| crystal | space group | method | G-modulus [GPa] | tensile modulus [GPa] | Poisson ratio | mass density [g cm⁻³] | bulk modulus −V(∂P/∂V) [GPa] | universal anisotropy factor A$_U$ | experiment |
|---|---|---|---|---|---|---|---|---|---|
| orthorhombic HfZr$_2$Rh$_3$ | Immm | r²SCAN | 62.4 | 168 | 0.34 | 10.4 | 177 | 0.50 | - |
| tetragonal CeFe2Si2 | I4/mmm, no. 139 | r²SCAN | 68.4 | 171 | 0.25 | 6.22 | 116 | 0.33 | - |
| rhombohedral Sc$_4$Hf$_3$ZrN$_8$ | R-3m | r²SCAN | 182 | 437 | 0.20 | 8.27 | 242 | 0.01 | - |
| monoclinic Ta$_2$V$_2$C$_3$ | C2/m | r²SCAN | 143 | 360 | 0.26 | 10.5 | 248 | 0.95 | - |
| rhombohedral CdIn$_4$Sb$_4$S | R3m | r2SCAN+rVV10 | 21.0 | 54.7 | 0.31 | 5.51 | 47.0 | 0.73 | - |
| tetragonal La$_4$Sn$_2$O | I4/mmm | r²SCAN | 30.4 | 78.5 | 0.29 | 6.39 | 61.3 | 0.36 | - |
| gamma-disodium tetrafluoroberyllate | Pnma | r²SCAN | 22.5 | 57.6 | 0.28 | 2.53 | 42.1 | 0.35 | density = 2.47 g/cm³ |
| trigonal RbLiHfF$_6$ | P-31c | r²SCAN | 12.2 | 31.8 | 0.30 | 4.17 | 26.7 | 1.2 | - |
| tetragonal MnRhIr$_2$ | P4/mmm | r²SCAN | 147 | 371 | 0.27 | 16.3 | 264 | 0.49 | - |
| trigonal NiTiWO$_6$ | P-31c | r2SCAN+U | 82.0 | 210 | 0.28 | 6.63 | 150 | 0.44 | - |
| orthorhombic MnVSbO$_6$ | Pbcn | r2SCAN+U | 72.1 | 187 | 0.29 | 5.41 | 148 | 0.29 | - |
| La4SbTe7 | P-4m2 | r2SCAN+rVV10 | 31.1 | 79.4 | 0.28 | 6.88 | 59.3 | 0.30 | - |